Computed values

compound  space group  theory  formation energy from the elements [eV per atom]
FePSe<sub>3</sub>  R-3  r²SCAN+rVV10  -0.26